Calculated properties

Sn5Te6 [R-3m] was studied in r²SCAN+rVV10, where its nearest neighbours (Sn–Te) equals 2.96 Å.